Q: What does r2SCAN meta-GGA give for YTiInAl [P4mm] (on the lattice of YScInAl)?
A: The D(E) averaged from about 0.2 eV below to about 0.2 eV above EF is 0.522 states/eV per atom, the avg. Fermi velocity vF is 3.556 10⁵ m/s and the spin polarisation in the vicinity of the Fermi level is 8.40 %.

Q: What does DFT-LDA give for Zr2AlN [R-3m] (on the lattice of Zr2InN)?
A: The D(E) averaged from about 0.2 eV below to about 0.2 eV above EF is 0.403 states/eV per atom and the avg. Fermi velocity vF is 4.087 10⁵ m/s.

Task: estimate the OFR2 result for IrNi2MgB [P4/mmm].
Answer: D(E) averaged from about 0.2 eV below to about 0.2 eV above EF 0.205 states/eV per atom

Q: What does DFT (PBEsol) give for InGaPSb [P3m1] (on the lattice of InGaAsSb)?
A: The D(E) averaged from about 0.2 eV below to about 0.2 eV above EF is 0.163 states/eV per atom and the avg. Fermi velocity vF is 3.367 10⁵ m/s.

Q: What does r²SCAN+D3(BJ) give for TiPt2Se5Te [Cm] (at 1.5 GPa)?
A: The D(E) averaged from about 0.2 eV below to about 0.2 eV above EF is 0.115 states/eV per atom.

Task: estimate the MS0 result for TaNi6Cd [P4/mmm].
Answer: D(E) averaged from about 0.2 eV below to about 0.2 eV above EF 0.826 states/eV per atom

Q: What does HISS give for Ti6AuTe2 [P-62m] (remark: doubtful: the average over energy may be far from the value at the Fermi level itself, and can even change the other way)?
A: The D(E) averaged from about 0.2 eV below to about 0.2 eV above EF is 0.243 states/eV per atom.

Q: What does MS-PBEl give for V3Mo5 [P4/mmm] (remark: doubtful: the average over energy may be far from the value at the Fermi level itself, and can even change the other way)?
A: The D(E) averaged from about 0.2 eV below to about 0.2 eV above EF is 0.552 states/eV per atom.

Task: estimate the HSE03+SOC result for CuAsS [Pmn21] (on the lattice of NiAsS).
Answer: D(E) averaged from about 0.2 eV below to about 0.2 eV above EF 0.298 states/eV per atom

Q: What does TPSS give for Ti2Cr [Cmcm] (+2.4% uniaxial strain along [010])?
A: The D(E) averaged from about 0.2 eV below to about 0.2 eV above EF is 1.490 states/eV per atom.

Task: estimate the DFT (PBEsol) result for LaAuGa2 [R-3m] (+3% biaxial strain in the (0001) plane).
Answer: D(E) averaged from about 0.2 eV below to about 0.2 eV above EF 0.447 states/eV per atom, avg. Fermi velocity vF 5.202 10⁵ m/s, E_strained − E_unstrained 18.52 meV atom⁻¹ and half-trace of the in-plane stress tensor (compression negative) 4.420 GPa

Q: What does r2SCAN meta-GGA give for B2 MgLa?
A: The D(E) averaged from about 0.2 eV below to about 0.2 eV above EF is 1.034 states/eV per atom, the avg. Fermi velocity vF is 3.514 10⁵ m/s, the Voigt–Reuss–Hill shear modulus is 20.99 GPa, the Hill-averaged Young's modulus is 52.34 GPa, the c11 is 46.36 GPa and the c12 is 28.53 GPa.

Q: What does HSE06 hybrid DFT give for La3NiAg2 [P4/mmm] (on the lattice of Y3NiAg2)?
A: The D(E) averaged from about 0.2 eV below to about 0.2 eV above EF is 0.798 states/eV per atom.

Q: What does GAM give for CaCuRuGe2 [I-4m2]?
A: The D(E) averaged from about 0.2 eV below to about 0.2 eV above EF is 0.620 states/eV per atom.

Experiment gives unstrained Fe3Sn (D0_19, P63/mmc) an ordered moment of 2.27 μB (for Fe, 77 K).
Q: What does HSE06 hybrid DFT give for D019 Fe3Sn (+1% uniaxial strain along [1-100])?
A: The D(E) averaged from about 0.2 eV below to about 0.2 eV above EF is 0.315 states/eV per atom, the spin polarisation in the vicinity of the Fermi level is -23.52 %, the maximum site-projected spin moment is 3.082 Bohr magnetons, the E_strained − E_unstrained is 0.492 meV atom⁻¹ and the uniaxial stress (tension positive) is 1.079 GPa.

Task: estimate the DFT-LDA result for La3AuZn2 [P4/mmm].
Answer: D(E) averaged from about 0.2 eV below to about 0.2 eV above EF 0.981 states/eV per atom